| Formula | Space group | Case | Method | Remark | Surface energy per unit area [J/m2] |
|---|---|---|---|---|---|
| rhombohedral C4Si | R-3m | (10-11)-oriented surface, 4.8 Å slab | GGA-PBEsol | - | 1.73 |
| Ta2NbGe6 | C222 | (001) surface, 13.6 Å film | r²SCAN | doubtful: it includes the strain energy of another functional's geometry | 1.89 |
| TiRh | R-3m | (11-20) surface, 8.8 Å film | GGA-PBE | doubtful: it includes the strain energy of another functional's geometry | 1.75 |
| LuTaO4 | Pc | (010) surface, 10.1 Å film | r²SCAN | - | 1.05 |